First-principles data

| compound | symmetry | case | functional | remark | CBM effective mass [m₀] |
|---|---|---|---|---|---|
| C3H5N3O8 | Cmc2_1, #36 | 8 GPa | HISS | doubtful | 6.07 |
| cubic perovskite thallium manganese fluoride | - | - | EV93 | - | 0.51 |
| Mg6GeO8 | Fm-3m, #225 | biaxially strained by +1.6% in the (001) plane | DFT (PBEsol) | - | 0.35 |
| ordered BaZr0.75Ti0.25O3 | P4/mmm, #123 | 6 GPa | DFT (PBEsol) | - | 0.68 |
| CsIF2 | R-3m, #166 | - | DFT (PBEsol) | - | 0.87 |
| Cu3AgNb4O12 | P1, #1 | 7.5 GPa | DFT (PBEsol) | - | 0.93 |
| ordered Cd0.6Mg0.4S0.2Te0.8 | Cm, #8 | - | r2SCAN meta-GGA | - | 0.16 |
| C22H12O4 | P-1, #2 | - | DFT-LDA | - | 2.99 |
| MgSnS2 | P4/nmm, #129 | - | r2SCAN meta-GGA | - | 1.21 |
| Sr3Bi2Se6 | R-3m, #166 | uniaxial [1-100] strain of -2.4% | r2SCAN+D3(BJ) | - | 0.29 |
| RbTe | Pbam, #55 | uniaxial [100] strain of +2.4% | DFT (PBEsol) | doubtful | 0.91 |
| tetragonal BiOBr | P4/nmm | -3% biaxial strain in the (001) plane | mTASK | - | 0.38 |